Computed values

Within MACE-MPA-0+D3(BJ) (machine-learned potential), P substituting for S in WMoS2Se2 (space group P-6m2) (1 in 8) is found to have a substitution energy of 1.5 eV. Within r2SCAN, monoclinic Hg3CdPb2Se2Te4 (space group Cm, no. 8) is found to have a calculated density of 7.347 g/cc, an average distance from each atom to its closest neighbor of 2.779 Å, a unit cell dimension a of 16.90 Å, a lattice constant b of 4.530 Å, a c-axis lattice parameter of 11.05 Å and a conventional unit-cell parameter β of 106.1 degrees. Within PBEsol, the rhombohedral AlCoO3 (11-20) surface (space group R-3, no. 148) (slab thickness = 9.6 Å) is found to have a surface energy of 2.2 J/m^2. Within r2SCAN, a P-on-As substitution (P_As) (site 2 of 5) in monoclinic ordered In0.6Al0.4As (space group Cm, no. 8) (substituted fraction x = 1/15) is found to have a unit cell dimension a of 13.85 Å, a lattice constant b of 4.180 Å, a c-axis lattice parameter of 10.25 Å, an average distance from the dopant site to its 4 nearest neighbors of 2.515 Å and a per-atom volume change ΔV/V0 of -0.702 %.